First-principles data

r²SCAN run on niobium in Im-3m, free-standing (111) slab, 1.82 nm thick,, 19-layer slab (remark: this method missed its lab check on elements' work functions; magnetic here, unlike the bulk, perhaps spuriously) finished: work function = 3.80 eV
RPBE//r2SCAN+rVV10 run on N adsorbed on clean Ag(111), coverage 4.6 nm⁻², 0.86 nm² supercell (remark: a rebuilt layer, which a real surface needn't reach; r2SCAN+rVV10 missed its lab check on level shifts) finished: work function = 4.53 eV, change in work function from the unmodified surface = 0.26 eV
r2SCAN+rVV10 run on H adsorbed on clean Co(0001), coverage 19.0 nm⁻², 0.63 nm² supercell (remark: this method missed its lab check on level shifts) finished: work function = 4.86 eV, change in work function from the unmodified surface = -0.21 eV
RPBE//r2SCAN+rVV10 run on Br adsorbed on clean Rh(100), coverage 3.5 nm⁻², 1.15 nm² supercell (remark: r2SCAN+rVV10 missed its lab check on level shifts) finished: work function = 4.42 eV, change in work function from the unmodified surface = -0.51 eV
PBEsol on rescaled r2SCAN geometries run on zirconium disilicide in Cmcm, isolated [001] wire in vacuum, 1.56 nm in diameter,, 42 atoms per unit cell, composition Zr14Si28 (remark: this method missed its lab check on elements' work functions; partly reconstructed from the ideal cut) finished: work function = 3.85 eV
r²SCAN run on ditungsten nitride in I41/amd, isolated [110] wire in vacuum, 0.78 nm in diameter,, 24 atoms per unit cell, composition W16N8 (remark: this method missed its lab check on elements' work functions; partly reconstructed from the ideal cut; magnetic here, unlike the bulk, perhaps spuriously) finished: work function = 4.46 eV
r²SCAN run on OsAl in Pm-3m, isolated [110] wire in vacuum, 0.99 nm in diameter,, 24 atoms per unit cell, composition Al12Os12 (remark: this method missed its lab check on elements' work functions; partly reconstructed from the ideal cut) finished: work function = 4.49 eV